Formula	Symmetry	Method	E_f [eV per atom]
LuSeF	P-6m2	r2SCAN+D3(BJ)	-3.09